## AlGaHf₆N (space group F4̄3m, No. 216)
hybrid DFT (HSE06) results
D(E) averaged from about 0.2 eV below to about 0.2 eV above EF: 0.616 states/eV per atom

## CoCuP (space group F-43m)
optPBE-vdW results
D(E) averaged from about 0.2 eV below to about 0.2 eV above EF: 0.855 states/eV per atom
⟨vF⟩: 4.294 10⁵ m/s
Voigt–Reuss–Hill shear modulus: 50.31 GPa
VRH-averaged elastic modulus E: 136.2 GPa
single-crystal elastic constant C11: 210.3 GPa
single-crystal elastic constant C12: 127.8 GPa